Calculated properties

According to HSE, Sn₂GeSi in P2₁/m has a shortest distance between two atoms other than H of 2.404 Å.
At the r²SCAN level, SnGe₂ in C2/m shows a shortest distance between two atoms other than H of 2.465 Å.